Calculated properties

Formula, Symmetry, Case, Functional, Result
titanium platinum telluride TiPtTe4, No. 10, at 4 gigapascals, r2SCAN+D3(BJ), longest distance from Ti to its first shell of neighbours 2.750 Å; change in volume -7.995 %
Ti3CoPd2Ge3, Amm2, -0.5% biaxial strain in the (001) plane, DFT-r2SCAN, longest distance from Ti to its first shell of neighbours 3.400 Å; strain normal to the (001) plane 0.495 %
TiCu2 intermetallic, No. 63, -, DFT-r2SCAN, longest distance from Ti to its first shell of neighbours 2.913 Å
Hf2TiS4Se2, No. 8, under biaxial strain of +0.5% in the (001) plane, HSE06+D3, longest distance from Ti to its first shell of neighbours 2.535 Å; strain normal to the (001) plane -0.204 %
Hf4TiAl3 intermetallic, No. 69, under biaxial strain of +1.5% in the (001) plane, DFT-r2SCAN, longest distance from Ti to its first shell of neighbours 3.124 Å; strain normal to the (001) plane -1.544 %
ZrTi2V6 intermetallic, No. 12, at 5 gigapascals, DFT-PBEsol, longest distance from Ti to its first shell of neighbours 3.020 Å; change in volume -3.168 %
TiMo3Se6Te2, No. 44, under biaxial strain of +0.75% in the (010) plane, r2SCAN+D3(BJ), longest distance from Ti to its first shell of neighbours 2.596 Å; strain normal to the (010) plane -0.582 %
titanium cobalt silicide TiCoSi, No. 62, -, DFT-r2SCAN, longest distance from Ti to its first shell of neighbours 3.226 Å
hafnium titanium nitride HfTi2N3, No. 12, under biaxial strain of +1% in the (010) plane, DFT-r2SCAN, longest distance from Ti to its first shell of neighbours 2.314 Å; strain normal to the (010) plane -0.432 %
TiSiGe, No. 13, under biaxial strain of -1.5% in the (010) plane, DFT-r2SCAN, longest distance from Ti to its first shell of neighbours 3.240 Å; strain normal to the (010) plane 0.477 %
TiCo6Al6 intermetallic, No. 71, under biaxial strain of -1% in the (001) plane, DFT-PBEsol, longest distance from Ti to its first shell of neighbours 3.127 Å; strain normal to the (001) plane 0.826 %
TiGa2 intermetallic, No. 65, -1.2% axial strain in the [010] direction, DFT-r2SCAN, longest distance from Ti to its first shell of neighbours 3.033 Å; mean transverse strain 0.297 %